First-principles data

DFT (r2SCAN) predicts that a FeZr electrode on a-HfO2 (remark: a learned potential made the glass) has a work function of the parted electrode of 3.35 eV and a unrelaxed work of separation of 3.44 J/m². DFT (r2SCAN) predicts that Y5Ti3N8 (yttrium titanium nitride) in R-3m has a volume of 12.4 Å³ per atom.